alpha-Al2O3, O-site C next to Al-site Y, charge +1, spin 1/2, about C1 symmetry, nucleus: Al with 5 O at 1.84 to 1.99 Å and 1 C at 1.98 Å, 1.98 Å from the atom with the most spin / r²SCAN on HSE06 geometries (remark: a lower, rearranged state exists) / quadrupole coupling eQVzz/h of ²⁷Al: -10.3 MHz / net spin on the atom (in its Voronoi cell): -0.003 electrons
AlN, Al-site Hf next to Al-site Si, charge +1, spin 1/2, about C1 symmetry, nucleus: Al with 4 N at 1.87 to 1.90 Å, 3.03 Å from the atom with the most spin / HSE06 hybrid DFT (remark: sensitive to the k-mesh) / quadrupole coupling eQVzz/h of ²⁷Al: -3.71 MHz / field-gradient asymmetry η: 0.81 / net spin on the atom (in its Voronoi cell): 0.015 electrons / net s spin on the atom (in its PAW sphere): 0.004 electrons / net d spin on the atom (in its PAW sphere): 0.005 electrons
ferroelectric orthorhombic HfO2, Hf-site Al next to Hf-site Si, charge 0, spin 1/2, about C1 symmetry, nucleus: Al with 5 O at 1.86 to 1.95 Å, part of the defect, 1.95 Å from the atom with the most spin / HSE06 hybrid DFT (remark: a lower, rearranged state exists; the electron may be partly the host's own) / quadrupole coupling eQVzz/h of ²⁷Al: -4.43 MHz / field-gradient asymmetry η: 0.81 / net spin on the atom (in its Voronoi cell): -0.010 electrons / net s spin on the atom (in its PAW sphere): -0.003 electrons / net p spin on the atom (in its PAW sphere): -0.005 electrons / net d spin on the atom (in its PAW sphere): -0.002 electrons
tetragonal TiSrO3 (I4/mcm, No. 140), Ti-site Al next to an O vacancy defect, charge +2, spin 1/2, on the O site with 4 Sr and 2 Ti at a mean 2.49 Å, about C1 symmetry, nucleus: Al with 5 O at 1.78 to 1.85 Å, part of the defect, 1.84 Å from the atom with the most spin / HSE06 hybrid DFT (remark: some of the distortion may be the host's own) / quadrupole coupling eQVzz/h of ²⁷Al: 5.46 MHz / field-gradient asymmetry η: 0.38 / net spin on the atom (in its Voronoi cell): -0.014 electrons / net s spin on the atom (in its PAW sphere): -0.004 electrons / net p spin on the atom (in its PAW sphere): -0.006 electrons / net d spin on the atom (in its PAW sphere): -0.003 electrons